Calculations on a substitutional Ti impurity at the Hf site (Ti_Hf) in Co4Hf2ScSi4 in C2/m (on 1 of 6 sublattice sites) with r2SCAN+SOC yield a D(E) averaged from about 0.4 eV below to about 0.4 eV above EF of 0.593 states/eV per atom.
With PBEsol, we obtain for Zn10Cu2Mg in P-1 a D(E) averaged from about 0.4 eV below to about 0.4 eV above EF of 0.307 states/eV per atom.